DFT results

## Sr7CaCo4Fe4O24 [R3m]
HSE06 hybrid DFT results
largest sphere-integrated Fe moment magnitude: 3.49 μB
largest sphere-integrated Co moment magnitude: 2.77 μB
largest sphere-integrated O moment magnitude: 0.14 μB

## Bi2Fe2O7 [Fd-3m]
HSE06 hybrid DFT results
largest sphere-integrated Fe moment magnitude: 3.65 μB

## KCaCrF6 [P-31c]
HSE06 hybrid DFT results
largest sphere-integrated Cr moment magnitude: 2.44 μB

## knebelite (MnFeSiO4)
HSE06 hybrid DFT results
largest sphere-integrated Mn moment magnitude: 4.26 μB
largest sphere-integrated Fe moment magnitude: 3.47 μB